Simulation summary

At the r²SCAN level, Ag4 Al2 La1 (space group I4/mmm) shows a volume of 19 Å³ per atom.